According to r²SCAN+rVV10, C_Al in ordered Ga0.5Al0.5Sb [P-4m2] (an ordered alloy) has a Bader charge of the C atom in charge state +1 of -1.12 e, a Bader charge of the C atom in charge state 0 of -1.01 e and a Bader charge of the C atom in charge state -1 of -0.91 e.
At the r²SCAN+rVV10 level, C_Se in orthorhombic Sb2Se3 (on the 4c site with 3 Sb neighbours at a mean 2.87 Å) shows a Bader charge of the C atom in charge state +4 of -0.77 e, a Bader charge of the C atom in charge state +2 of -0.96 e and a Bader charge of the C atom in charge state -2 of -1.46 e.